We ran hybrid DFT (HSE06) on Rb2HfI6 [Fm-3m] and found that its calculated least direct gap is 2.96 eV.
We ran DFT (r2SCAN) on MgAs2O6 [P-31m] and found that its calculated least direct gap is 4.19 eV.
When monazite-type LaAsO4 [P21/c] is calculated with hybrid DFT (HSE06), the calculated least direct gap is 6.52 eV.
We ran hybrid DFT (HSE06) on Nb2O4BrCl [Pmn21] and found that its calculated least direct gap is 2.80 eV.
We ran DFT (r2SCAN) on Li2SiO3 [C2221] and found that its calculated least direct gap is 6.43 eV.
We ran hybrid DFT (HSE06) on SrMg2Bi2 [P-3m1] and found that its calculated least direct gap is 1.06 eV.
We ran DFT (r2SCAN) on Y3CNF2 [P21/m] and found that its calculated least direct gap is 0.86 eV.
When Cu4TiS4 [I-42m] is calculated with hybrid DFT (HSE06), the calculated least direct gap is 2.74 eV.
When zinc-blende CdTe [F-43m] is calculated with hybrid DFT (HSE06), the calculated least direct gap is 1.57 eV. When it is measured, the band gap is 1.5 eV (bulk).
When Li2Ca4O5 [P-3m1] is calculated with DFT (r2SCAN), the calculated least direct gap is 4.66 eV.
We ran DFT (r2SCAN) on KPbBiF6 [P-6] and found that its calculated least direct gap is 5.33 eV.
We ran hybrid DFT (HSE06) on ordered Hg0.5Cd0.5O [C2/m] and found that its calculated least direct gap is 1.99 eV.
When KLaBe4N4 [P4/mcc] is calculated with hybrid DFT (HSE06), the calculated least direct gap is 2.99 eV.
We ran hybrid DFT (HSE06) on ScInO3 [Ibca] and found that its calculated least direct gap is 4.01 eV.
We ran HSE06+D3 on Cu2ZnGeO4 [Pc] and found that its calculated least direct gap is 1.15 eV, its density is 5.86 g/cm³ and its energy above competing phases is 136 meV/atom.
We ran hybrid DFT (HSE06) on Rb2Na2In2O3 [P-1] and found that its calculated least direct gap is 1.71 eV.